1. elementary step NH$_{2}$NH* + * → NHNH* + H* on Ru(10$\bar{1}$1): RPBE//rev-vdW-DF2 activation barrier from the adsorbed reactant 0.91 eV
2. decomposition of adsorbed Mo(acac)2 to adsorbed Mo(CH$_{3}$C(O)CHC(CH$_{2}$)O)(acac) and adsorbed atomic hydrogen on Mo(321), acac: acetylacetonate: RPBE//rev-vdW-DF2 (remark: the top lies below the separated reactants or products) activation barrier from the adsorbed reactant -0.40 eV